First-principles data

Calculations on a Mo atom (in Cl2Mo; bonded to 2 Cl, and to 4 W of the surface) of reacted MoCl5 (split into Cl2Mo (on W) and 3 × Cl (on W)) on bare W(110) surface (surface coverage 0.88 nm⁻²) with r²SCAN+rVV10 (remark: other products may be lower) yield a r(Mo-Cl) of 2.37 angstrom, a distance from Mo to the nearest surface W atom of 2.50 angstrom, a longest adsorbate–surface Mo–W bond of 2.95 angstrom and a height relative to the topmost heavy atom of the surface before adsorption of 2.0 angstrom.